Calculated properties

We ran r2SCAN+rVV10 on tetragonal Al$_2$As$_4$MgSi in I-4 and found that its volume is 23 Å3/atom. We ran r2SCAN+rVV10 on RbLiCl2 in Cmcm and found that its volume is 26 Å3/atom. When rhombohedral AlIn$_3$O$_6$ in R3 is calculated with r2SCAN meta-GGA, the volume is 12 Å3/atom. We ran r2SCAN meta-GGA on Na2MgTiS4 in I-4 and found that its volume is 25 Å3/atom.